compound, space group, case, theory, remark, result
bare monoclinic ZrO2(001), -, "ordered monolayer of the phosphonic acid C8H19O3P (R-PO(OH)2 → RPO3H* + H*, R = octyl, H* on a surface anion)", rev-vdW-DF2, "not checked against measurements; the surface may rebuild to a lower form; a small difference, which magnifies errors; at one density or more, protons moved, so the layer isn't quite the equation's product; at one density or more, includes a rearrangement of the surface", "incremental reaction energy per added molecule (2.48 → 3.73 nm⁻², negative if exothermic) -3.3 eV"
Ta(110) with 0.8 F per nm² on its terrace, -, "etch step *TaF + *F → TaF2(g) (the Ta is an adatom, and takes F from the terrace), 1.23 nm² cell", rev-vdW-DF2//r2SCAN+rVV10, not checked against measurements; the open-shell product is less sure, desorption energy of the volatile product 5.16 eV
Al(dmap)Cl₂* → AlCl₂* + dmap* on the Al-terminated Ni₂Al₃(101̄1) surface, -, dmap: 1-dimethylamino-2-propoxide, RPBE//rev-vdW-DF2, this method puts whole depositions too far uphill, "surface reaction energy ΔE, each adsorbate in its own cell -0.09 eV"
TiAl, P4/mmm, "L1₀, constant hydrostatic pressure of −2 GPa, tensile loading along [001], remaining stress components relaxed, stress and strain relative to the hydrostatically stretched reference", r2SCAN, past the first instability in r2SCAN, lateral strain normal to both the tensile axis and [100] at 35% elongation -5.1 %; lateral strain normal to both the tensile axis and [100] at 37.5% elongation -5.2 %; lateral strain normal to both the tensile axis and [100] at 40% elongation -5.3 %; lateral strain normal to both the tensile axis and [100] at 42.5% elongation -5.4 %
gamma-InSe, R3m, interstitial C, DD-RSH-CAM, a lower state may be missing; this method missed its lab check, lowest charge state that is stable -1 e
rhombohedral Bi₂Te₃, -, Zn_Bi, HSE06 + a hydrogenic model with r2SCAN's band mass, "spin-orbit coupling matters here, and is left out; this method missed its lab check", (-/0) level relative to the valence band maximum 0.00 eV; (-/0) level's depth below the conduction band minimum 0.86 eV
a-In–Ga–Zn–O with cation ratio In:Ga:Zn = 1:4:1, -, "Ga atom (bonded to 5 O; 3.82 Å from the defect) at an O vacancy holding one H (charge -1; as H on metal; the missing O was bonded to 1 In, 1 Ga and 1 Zn; nearest metals Ga at 1.5 Å, In at 1.8 Å, Zn at 2.3 Å, In at 3.4 Å and Ga at 3.6 Å)", r2SCAN, "such values missed their lab check; a learned potential made the glass; metals trap two of the electrons, and in HSE06 such forms are almost never as stable as charge +1", gallium-71 quadrupolar coupling C_Q -14.0 MHz; ηQ 0.43
"B-substituted R3m InGaZnO₄ (Zn-site fraction 6.25%, dopant density 7.7×10²⁰ cm⁻³)", -, "Ga and Zn on separate crystal planes, periodically arranged neutral dopants, cell fixed to the undoped r2SCAN one, site point group m, spin-orbit interaction omitted", LAK on r2SCAN geometries, "not checked against measurements; another form is close in energy, and other methods may prefer it", electron Fermi energy (EF − Ec) with the donors replaced by host atoms and their electrons compensated by jellium 0.973 eV
reaction Ni(iPr-dad)* → Ni* + iPr-dad* on Ni/Si-terminated NiSi(111), -, "iPr-dad: 1,4-diisopropyl-1,4-diazabutadiene", RPBE//rev-vdW-DF2, the saddle has no imaginary mode on a rigid slab, Ea from the adsorbed reactant 1.01 eV
H-covered AlN(0001), -, "neutral As atom on N's site, H on three top atoms in four, 1.00 nm² cell", rev-vdW-DF2//r2SCAN+rVV10, r2SCAN+rVV10 missed its lab check; includes a rearrangement of the surface, segregation energy from the sixth atomic layer to the second atomic layer (negative if favourable) -2.95 eV; segregation energy from the sixth atomic layer to the fourth atomic layer (negative if favourable) -0.58 eV
SiO₂ on a 4H-SiC(11̄00) substrate, -, C atom (bonded to 4 Si at 1.82 to 2.00 Å; 2.0 Å from the defect's centre; 0.3 Å into the 4H-SiC from the interface) at a Si dangling bond (backed by three C) (charge -1; at the interface) in a stack, HSE06, one small model of the interface, "carbon partial atomic charge (IAO scheme, ground state) -1.10 e"
bare TiO₂(110) in the rutile structure, -, "ordered monolayer of the carboxylic acid C13H26O2 (R-COOH → RCOO* + H*, R = dodecyl, H* on a surface anion), 2.61 molecules/nm², 1 per cell", rev-vdW-DF2, not checked against measurements; sensitive to the slab's thickness, "grafting energy per molecule from the vapour onto the ungrafted surface (favourable when negative) -2.58 eV; ΔE_rxn per unit area (vs uncoated surface + gas, negative if exothermic) -6.7 eV/nm²"
reaction HCOOH* → HCO* + OH* on Ru(10-15) precovered with 1.2 dmpd per nm², -, "1.69 nm² cell, dmpd: 2,4-dimethylpentadienyl", r2SCAN+rVV10//rev-vdW-DF2, the same calculation in rev-vdW-DF2 missed its lab check on clean surfaces' barriers, Ea from the adsorbed reactant 0.49 eV; reverse activation energy relative to the separately adsorbed products 1.70 eV
a-InGaZnO₄ (cooling rate 3 K/ps), -, "Ga atom (bonded to 4 O; to 5 O without the defect; 2.05 Å from the defect) at an O vacancy with one H 2.4 Å away (charge -1; as H on metal; the missing O was bonded to 2 Ga and 1 Zn; the metals nearest to the vacant site are Zn at 1.4 Å, Ga at 1.4 Å, Ga at 2.0 Å, Zn at 3.4 Å and Zn at 3.7 Å)", LAK on r2SCAN geometries, "such values missed their lab check; a learned potential made the glass; it may ionize in a larger cell; metals trap two of the electrons, and in HSE06 such forms are almost never as stable as charge +1", gallium-71 quadrupolar coupling C_Q -26.7 MHz
Si(100)-(2×1)-H phase with all dimers doubly occupied as H–Si–Si–H, -, "band of the antisymmetric stretch of H bonded to two B (the lower in wavenumber of 2 such; one mode per cell) at the reacting site after the step Si-H* + B2H6 → Si-B2H5* + H2, 1.2 nm² supercell", PBEsol, "not checked against measurements; the product may have lower forms; rough, from few k-points", "infrared intensity per cell, sum of the two in-plane polarizations 830 km/mol"
near-interface interstitial H atom in the Al₂SiO₅-on-GaN(0001) stack, -, "2.3 Å from interface 2 into the amorphous Al₂SiO₅ layer, N-polar GaN(0001̄) in contact with a-Al₂SiO₅, +1 charge state bonded to 2 O, -1 charge state bonded to 1 Al", HSE06, "one site in one model; a metastable level; the H stays a proton, with its electrons on the stack's own atoms; this method missed its lab check; includes rebonding", "1D configuration coordinate offset ΔQ, charge states 0/-1 10.1 amu^½ Å"